Calculated properties

Calculations on NbCoGa in P-62m with OFR2 yield a computed band gap of 0.00 eV.

With HSE06+D3, we obtain for CTe2 in P42/mnm a computed band gap of 1.67 eV.

Calculations on Zr3PtPdNiAl3 in P-62m with TM (remark: doubtful: it includes the strain energy of another functional's geometry) yield an energy of formation of -0.79 eV/atom.

With PBEsol, we obtain for Mg2Pb2Zn3S7 in Cm (in the Mg2Cd2Zn3S7 lattice) (remark: doubtful) a mean electron mass of 0.99 m_e.

Calculations on LiLuNiGe in F-43m with PET-OMat-S (machine-learned potential) yield a lowest optical phonon at the zone centre (negative if imaginary) of 155.1 cm⁻¹.

Calculations on MoRh5 in Cmmm with SevenNet-l3i5 (machine-learned potential) yield a volume of 14.5 Å³/atom.

Calculations on RhNi2Cu2Al5 in P4mm with HSE12s yield a density of states within about 0.2 eV of the Fermi level of 0.240 states/eV per atom.

With LDA, we obtain for Pt5Ru in Cmmm a density of states within about 0.2 eV of the Fermi level of 1.589 states/eV per atom.

Calculations on Sr2Rh2Ni in Immm with r²SCAN yield a volume of 21.6 Å³/atom.

With r2SCAN+rVV10, we obtain for WMo3S4Se2Te2 in P3m1 (P3m1 order with 0% unlike pairs) a computed band gap of 0.00 eV.

Calculations on V5Al in C2/m with PBEsol yield a lowest optical phonon at the zone centre (negative if imaginary) of 137.6 cm⁻¹.

Calculations on CdHg2S2Se in Cmc21 (at 1.5 GPa) with HSE06 yield a computed smallest direct gap of 0.865 eV.

With PBEsol+DMFT, we obtain for BaRu2Ge2 in Fddd a computed band gap of 0.00 eV.

Calculations on C8O4Se2 in Pca21 (on the lattice of C8O4S2) with revPBE0+SOC yield a computed smallest direct gap of 2.815 eV.

Calculations on Fe14AlPb in Cmmm with HSE06 (remark: doubtful: the cell isn't fully relaxed) yield a computed band gap of 0.00 eV.

With HSE06, we obtain for LuFeGa5 in P4/mmm a computed band gap of 0.00 eV.